Calculated properties

Within GGA-PBEsol, a neutral Zr-on-Al antisite in ZrCr2Al4 in I4/mmm (28-atom cell) is found to have a density of states within about 0.4 eV of the Fermi level of 0.739 states/eV per atom.
Within rVV10, a two-dimensional structure of Fe₂Te in P3̄m1 (2-layer stack) is found to have a net moment of 1.15 μB/atom.
BBaBiO₄ in C2/m was studied in HSE, where its volume equals 15.9 Å³/atom.
LiN₂U in I4₁/amd was studied in LDA, where its net moment equals 0.25 μB/atom.
Within GGA-PBEsol, SeTe₂Zr₃ in Cmcm is found to have an energy of formation of -1.06 eV/atom.
Within GGA-PBEsol, CNb in Amm2 (remark: doubtful: it relaxed to a cell whose proportions differ from the given one's by over 8%) is found to have a bulk modulus of 288 GPa. As measured, CNb (Fm-3m) has a bulk modulus of 296 GPa.
Within GGA-PBEsol, Ta replacing Ca in CaGa₄O₇ in C2/c (1/4 substitution) (remark: doubtful: the moment doesn't fit the electron count, so bands are partly filled on this k-mesh) is found to have a net spin moment of the cell of 1.372 μB and a largest spin moment on one atom of 0.482 μB.
As₄Ba₈SSe in F4̄3m was studied in r²SCAN+D3(BJ) (remark: doubtful: it includes the strain energy of another functional's geometry), where its energy of formation equals -1.53 eV/atom.
The (100) surface of Li4OBr2 in I4/mmm (5.8 Å film) was studied in r²SCAN, where its electron affinity equals 1.65 eV.
Within r²SCAN+D3(BJ), the (101̄0) facet of Ga₃Ge₂Mg₃Pt in P6̄2m (5.8 Å thin film) is found to have a work function of 4.19 eV.
Within PET-OMat-S (machine-learned potential), Te substituting for Cl in Rb2NbCl6 in Fm-3m (1 in 24) is found to have a substitution energy of 2.03 eV.
Within GGA-PBEsol, a neutral Fe vacancy in Fe2ZnGa in P4/mmm (32-atom cell) is found to have a density of states within about 0.4 eV of the Fermi level of 0.733 states/eV per atom, a spin polarisation near the Fermi level of -56.05 %, a net spin moment of the cell of 31.07 μB and a largest spin moment on one atom of 2.242 μB.
The (001) facet of CZnZr₂ in Cmcm (9.1 Å thin film) was studied in AM05, where its work function equals 3.28 eV.
Au₅Ta in P6̄2m was studied in optB88-vdW, where its density of states within about 0.2 eV of the Fermi level equals 0.382 states/eV per atom.
Neutral Pt on the P site in K₄P₂Pt in R3̄m (calculated in a cell of 28 atoms) was studied in BEEF-vdW, where its density of states within about 0.4 eV of the Fermi level equals 0.714 states/eV per atom.
The (001) facet of NiPtZn₃ in C2/c (8.6 Å thin film) was studied in vdW-DF-cx (remark: doubtful: it includes the strain energy of another functional's geometry), where its surface energy equals 1.92 J/m2.
The (112̄0) facet of CoGa₄LaRh₂ in R3̄m (6.2 Å thin film) was studied in SevenNet-0 (machine-learned potential), where its surface energy equals 1.17 J/m2.
Ga replacing Si (site 6 of 7) in C₃Ge₄Si₇ in P1 (1/14 substitution) was studied in r²SCAN, where its lattice constant a equals 3.487 Å, its lattice constant b equals 6.177 Å, its lattice constant c equals 10.87 Å, its mean distance from the doped site to its 3 nearest neighbours equals 2.156 Å and its change in volume per atom equals 0.630 %.
Neutral Al on the As site (site 3 of 5) in Al₃As₅In₂ in Cm (30-atom host supercell, chemical potentials taken from the elemental phases) was studied in LDA (remark: doubtful: it includes the strain energy of another functional's geometry), where its defect formation energy equals 3.19 eV.
V₂W in Fd3̄m was studied in MS0, where its density of states within about 0.4 eV of the Fermi level equals 0.646 states/eV per atom.
A neutral Pt vacancy in FePtPd2 in P4/mmm (32-atom cell) was studied in r²SCAN, where its density of states within about 0.4 eV of the Fermi level equals 0.738 states/eV per atom, its spin polarisation near the Fermi level equals -41.89 %, its net spin moment of the cell equals 36.25 μB and its largest spin moment on one atom equals 3.518 μB.
Within r²SCAN, neutral H at an interstitial site in Fe₃Sn₇ in Im3̄m (calculated in a cell of 40 atoms) is found to have a computed gap between filled and empty levels of 0.000 eV.
Within GGA-PBEsol, C₂Ge₃Si₃Sn₂ in I4̄m2 is found to have an energy of formation of 0.38 eV/atom.
Within vdW-DF-cx, neutral Cr on the Rh site (next to 2 Cr and 10 Rh) in CrRh₈ in I4/mmm (calculated in a cell of 27 atoms) is found to have a density of states within about 0.4 eV of the Fermi level of 1.125 states/eV per atom, a spin polarisation near the Fermi level of 5.59 %, a net spin moment of the cell of 1.872 μB and a largest spin moment on one atom of 1.377 μB.
Within LDA, the (100) facet of Au₂PdTi in Pmmn (9.4 Å thin film) is found to have a work function of 4.93 eV.
BaPt₂Sn₆Sr in Amm2 was studied in r²SCAN, where its transverse speed of sound in a polycrystal equals 1.740 km/s and its elastic Debye temperature equals 194.5 K.
Within r²SCAN+D3(BJ), a two-dimensional structure of GeInTe₃ in P3̄1m (2-layer stack) is found to have a mean distance to the nearest neighbour of 2.628 Å, a height between the outermost atoms of 11.02 Å and a mean spacing of the layers of 7.218 Å.
Within GGA-PBEsol, the (100) facet of GeO₆ScTa in P4₂nm (4.6 Å thin film) is found to have a surface energy of 1.02 J/m2.
The (100) facet of Au₂Ni₄Sn₇ in C2/m (19.7 Å thin film) was studied in HSE, where its computed band gap equals 0.00 eV.
The (100) facet of AuZr in P4/nmm (12.3 Å thin film) was studied in r²SCAN+SOC, where its density of states within about 0.2 eV of the Fermi level equals 0.659 states/eV per atom.
Sb replacing Te (site 4 of 4) in HgTe₄Zn₃ in P1 (1/16 substitution) was studied in r²SCAN+D4, where its substitution energy equals 1.41 eV.
Within rVV10, STe₅ in P1 (remark: doubtful: the gap is so narrow that the bands may be inverted) is found to have a mean electron mass of 0.08 m_e.